First-principles data

clean (100)-oriented TiN surface, WOCl4 adsorbed, A = 1.16 nm² per cell / r²SCAN+rVV10 / shortest distance from the molecule's O to the surface's Ti: 2.01 Å / shortest distance from the molecule's W to the surface's N: 2.14 Å / shortest distance from the molecule's Cl to the surface's Ti: 2.42 Å / elongation of the molecule's most stretched W-Cl bond on adsorption: 12 % / net Bader charge of the adsorbed molecule: -1.30 e
bare (001) face of TiSi₂ in the C54 structure (Strukturbericht notation), tricarbonyl(trimethylenemethane)ruthenium adsorbed, A = 1.57 nm² per cell / r²SCAN+rVV10 (remark: the slab has a lower form) / shortest distance from the molecule's O to the surface's Ti: 1.90 Å / shortest distance from the molecule's C to the surface's Si: 1.90 Å / shortest distance from the molecule's Ru to the surface's Si: 2.44 Å / elongation of the molecule's most stretched C-O bond on adsorption: 20 % / net Bader charge of the adsorbed molecule: -3.59 e